r2SCAN molecular dynamics run on clean W(100), one impact of a neutral 8 eV He atom, normal incidence, impact line 1.29 Å from one top W atom and 1.64 Å from another top W atom, slab at 0 K (remark: one trajectory, not a mean) finished: He projectile depth at deepest penetration (from the topmost host atom, positive downward) = -0.18 Å, closest approach d_min of the incident particle to any W atom = 1.46 Å, largest recoil energy imparted to any one tungsten atom of the target = 0.23 eV